potassium electro-sodalite (K4Al3Si3O12), temperature: 300 K; r²SCAN; cubic forces at classical thermal displacements percent of harmonic: 15; four phonon percent of heat carrying phonons scattering: 12; tunnelling percent of conductivity: 25